* Zr2TiMoZn2 in Cmmm: SevenNet-0 (machine-learned potential) G<sub>VRH</sub> 20.22 GPa, E<sub>Hill</sub> 57.41 GPa, highest phonon frequency at q = 0 for the cell used in the calculation 205.7 1/cm, Ti<sub>3</sub>MoZn<sub>2</sub>–Zr<sub>3</sub>MoZn<sub>2</sub> mixing energy (Cmmm endmembers as reference) -20.92 meV atom⁻¹, ν<sub>H</sub> 0.420, polycrystalline longitudinal sound velocity 4.522 km/s
* Cs3RbPd2H4 in Amm2: HSE G<sub>VRH</sub> 5.24 GPa, E<sub>Hill</sub> 13.86 GPa, Cs<sub>2</sub>PdH<sub>2</sub>–Rb<sub>2</sub>PdH<sub>2</sub> mixing energy (I4/mmm endmembers as reference) 4.406 meV atom⁻¹, ν<sub>H</sub> 0.322, polycrystalline longitudinal sound velocity 2.153 km/s, transverse acoustic velocity v<sub>T</sub> in polycrystalline form 1.103 km/s
* MnFeAl in I4mm: PET-OMat-S (machine-learned potential) G<sub>VRH</sub> 102.1 GPa, E<sub>Hill</sub> 250.2 GPa, C<sub>11</sub> 323.0 GPa, C<sub>12</sub> 55.34 GPa, C<sub>13</sub> 125.3 GPa, C<sub>33</sub> 156.6 GPa
* monoclinic AsCdGeP in Cc: GGA-PBEsol G<sub>VRH</sub> 32.75 GPa, E<sub>Hill</sub> 84.45 GPa, ν<sub>H</sub> 0.289, polycrystalline longitudinal sound velocity 4.634 km/s, transverse acoustic velocity v<sub>T</sub> in polycrystalline form 2.523 km/s
* trigonal La<sub>3</sub>SSb<sub>2</sub> in P-3m1: PET-OMat-S (machine-learned potential) G<sub>VRH</sub> 30.93 GPa, E<sub>Hill</sub> 78.81 GPa, C<sub>11</sub> 97.21 GPa, C<sub>12</sub> 33.70 GPa, C<sub>13</sub> 44.93 GPa, C<sub>33</sub> 82.04 GPa
* tetragonal Cu<sub>2</sub>Hf<sub>3</sub>Ru in P4/mmm: PET-OMAD-S (machine-learned potential) G<sub>VRH</sub> 55.46 GPa, E<sub>Hill</sub> 147.2 GPa, C<sub>11</sub> 219.8 GPa, C<sub>12</sub> 105.5 GPa, C<sub>13</sub> 111.4 GPa, C<sub>33</sub> 185.6 GPa
* monoclinic Cu<sub>5</sub>Rh<sub>2</sub> in C2/c: PET-OMat-S (machine-learned potential) G<sub>VRH</sub> 51.62 GPa, E<sub>Hill</sub> 140.5 GPa, ν<sub>H</sub> 0.360, polycrystalline longitudinal sound velocity 4.900 km/s, transverse acoustic velocity v<sub>T</sub> in polycrystalline form 2.289 km/s, Debye temperature Θ<sub>D</sub> from the average sound velocity 329.7 K
* tetragonal Au<sub>2</sub>SrZn<sub>2</sub> in I4/mmm: MACE-MPA-0 (machine-learned potential) G<sub>VRH</sub> 15.04 GPa, E<sub>Hill</sub> 41.53 GPa, C<sub>11</sub> 70.04 GPa, C<sub>12</sub> 44.00 GPa, C<sub>13</sub> 54.69 GPa, C<sub>33</sub> 80.86 GPa
* monoclinic Ge<sub>2</sub>O<sub>7</sub>Y<sub>2</sub> in C2/m: GGA-PBEsol G<sub>VRH</sub> 47.02 GPa, E<sub>Hill</sub> 125.8 GPa, ν<sub>H</sub> 0.337, polycrystalline longitudinal sound velocity 6.386 km/s, transverse acoustic velocity v<sub>T</sub> in polycrystalline form 3.165 km/s, Debye temperature Θ<sub>D</sub> from the average sound velocity 438.9 K
* rhombohedral CPd<sub>2</sub>V<sub>2</sub> in R-3m: PET-MAD-S 1.6 (machine-learned potential) G<sub>VRH</sub> 73.00 GPa, E<sub>Hill</sub> 193.5 GPa, C<sub>11</sub> 282.0 GPa, C<sub>12</sub> 109.6 GPa, C<sub>13</sub> 137.9 GPa, C<sub>33</sub> 340.2 GPa
* Mg2MnI6 in P-31m: rVV10 G<sub>VRH</sub> 10.45 GPa, E<sub>Hill</sub> 26.80 GPa, C<sub>11</sub> 47.58 GPa, C<sub>12</sub> 16.23 GPa, C<sub>13</sub> 9.56 GPa, C<sub>33</sub> 27.45 GPa
* tetragonal CoTi<sub>4</sub>Zr in P4/mmm: EAM (force field) (remark: doubtful: it relaxed to a cell whose proportions differ from the given one's by over 8%) G<sub>VRH</sub> 33.76 GPa, E<sub>Hill</sub> 91.73 GPa, C<sub>11</sub> 138.6 GPa, C<sub>12</sub> 82.29 GPa, C<sub>13</sub> 103.7 GPa, C<sub>33</sub> 117.3 GPa